With r2SCAN+rVV10, we obtain for the neutral v_S defect in Bi2Se2S (R-3m) (μ_S at the S-rich limit) a unrelaxed formation energy of 2.32 eV and a change of net moment of 0.0 μB.
Calculations on the neutral v_Sb defect in wurtzite aluminium antimonide (μ_Sb at the Sb-rich limit) with r2SCAN+rVV10 yield a unrelaxed formation energy of 4.30 eV.
Calculations on the neutral v_Zn defect in LaIr2Zn2 intermetallic (P4/mmm) (μ_Zn at the Zn-rich limit) with r²SCAN yield a unrelaxed formation energy of 2.14 eV and a change of net moment of 0.0 μB.
Calculations on the neutral v_Mn defect in manganese arsenide (Mn3As) (Cmcm) (Wyckoff 4c, x = 0, y = 0.81, z = 0.25, manganese-rich) with r²SCAN yield a unrelaxed formation energy of 0.69 eV and a change of net moment of 6.8 μB.